First-principles data

DD-PBE0 on HSE06 geometries gives Ti substituting for Hf next to N substituting for O in monoclinic HfO$_2$ (space group No. 14) (charge +2, spin 1/2, on the O site with 3 Hf at a mean 2.08 Å, about C1 symmetry, nucleus: Ti with 6 O at 1.92 to 2.26 Å and 1 N at 2.01 Å, part of the defect, 2.01 Å from the atom with the most spin) (remark: transition-metal guests' couplings missed their lab check; the orbital term is left out, and may be large) an A$_{dip}$(⁴⁷Ti) (A∥ = A$_{iso}$ + 2A_dip) of -0.45 MHz.
r2SCAN on HSE06 geometries predicts that Ti substituting for Zr next to F substituting for O in monoclinic ZrO$_2$ (space group No. 14) (charge 0, spin 1/2, on the O site with 3 Zr at a mean 2.09 Å, about C1 symmetry, nucleus: Ti with 6 O at 2.03 to 2.27 Å and 1 F at 2.14 Å, part of the defect and with the most spin) (remark: transition-metal guests' couplings missed their lab check; the orbital term is left out, and may be large; in a test radical the isotropic part was over 25% off the all-electron value) has an A$_{dip}$(⁴⁷Ti) (A∥ = A$_{iso}$ + 2A_dip) of 16.1 MHz.
r2SCAN on HSE06 geometries gives F substituting for O next to Al substituting for Ti in rutile TiO$_2$ (space group No. 136) (charge -1, spin 1/2, about C1 symmetry, nucleus: Ti with 6 O at 1.88 to 2.06 Å, 2.89 Å from the atom with the most spin) (remark: hardly checked against measurements for such a metal; the orbital term is left out, and may be large; in a test radical the isotropic part was over 25% off the all-electron value) an A$_{dip}$(⁴⁷Ti) (A∥ = A$_{iso}$ + 2A_dip) of 1.64 MHz.
PBEsol on HSE06 geometries gives Ti substituting for Si next to Mg substituting for Si in 4H-SiC (4H polytype, charge 0, spin 1, on the quasi-cubic site of Si and the quasi-cubic site of Si, about C1 symmetry, nucleus: Ti with 4 C at 1.91 to 2.03 Å, part of the defect, 4.98 Å from the atom with the most spin) (remark: transition-metal guests' couplings missed their lab check; the ground state is unsure; the orbital term is left out, and may be large) an A$_{dip}$(⁴⁷Ti) (A∥ = A$_{iso}$ + 2A_dip) of 0.30 MHz.
HSE06 gives F on O's site next to Ti on Hf's site in HfZrO4 (space group Pc) (polar orthorhombic phase, Hf and Zr in alternate (001) planes, charge 0, spin 1/2, on the O site with 2 Hf and 1 Zr at a mean 2.11 Å, about C1 symmetry, nucleus: Ti with 6 O at 2.02 to 2.43 Å and 1 F at 2.15 Å, part of the defect and with the most spin) (remark: transition-metal guests' couplings missed their lab check; the orbital term is left out, and may be large) an A$_{dip}$(⁴⁷Ti) (A∥ = A$_{iso}$ + 2A_dip) of 17.9 MHz.
DD-PBE0 on HSE06 geometries gives Ti substituting for Y in cubic Y$_2$O$_3$ (charge 0, spin 1/2, on the Y site with 6 O at a mean 2.28 Å, about S6 symmetry, nucleus: Ti with 6 O at 2.14 to 2.16 Å, part of the defect and with the most spin) (remark: transition-metal guests' couplings missed their lab check; the orbital term is left out, and may be large) an A$_{dip}$(⁴⁷Ti) (A∥ = A$_{iso}$ + 2A_dip) of -16.6 MHz.
HSE06 predicts that Ti substituting for Al next to Mg substituting for Al in wurtzite AlN (charge -1, spin 1/2, about Cs symmetry, nucleus: Ti with 4 N at 1.90 to 2.09 Å, part of the defect and with the most spin) (remark: transition-metal guests' couplings missed their lab check; the orbital term is left out, and may be large) has an A$_{dip}$(⁴⁷Ti) (A∥ = A$_{iso}$ + 2A_dip) of 16.0 MHz.
r2SCAN on HSE06 geometries predicts that Ti substituting for Hf next to P substituting for Si in HfSiO$_4$ (space group No. 141) (charge -1, spin 1, about Cs symmetry, nucleus: Ti with 7 O at 2.13 to 2.46 Å, part of the defect and with the most spin) (remark: transition-metal guests' couplings missed their lab check; the orbital term is left out, and may be large; in a test radical the isotropic part was over 25% off the all-electron value) has an A$_{dip}$(⁴⁷Ti) (A∥ = A$_{iso}$ + 2A_dip) of -5.34 MHz.